Calculated properties

Calculations on Fm-3m NiSi2(111) on P63/mmc MoSe2(0001) with r2SCAN+rVV10 with HSE06 band edges (remark: this method failed a lab check: a barrier's change between two metals on one substrate) yield an electron barrier of 0.564 eV and a hole barrier of 0.837 eV.
Calculations on a film of MgAu (110) [Pm-3m] on ZrRh3 (110) [Pm-3m], coincidence cell 3 with r2SCAN+rVV10 yield a work of separation of 3.21 J/m², a shortest distance across of 2.58 Å and a contact potential of -0.488 eV.
Calculations on a film of Sm (0001) [P6_3/mmc] on ZrGe2 (010) [Cmcm] with r2SCAN+rVV10 yield a work of separation of 3.34 J/m², a shortest distance across of 2.80 Å and a contact potential of -2.00 eV.
Calculations on KF (100) [Fm-3m] covered by ScPt3 (100) [Pm-3m] with r2SCAN+rVV10 with HSE06 band edges (remark: this method failed a lab check: a barrier's change between two metals on one substrate) yield an electron barrier of 2.00 eV and a hole barrier of 6.40 eV.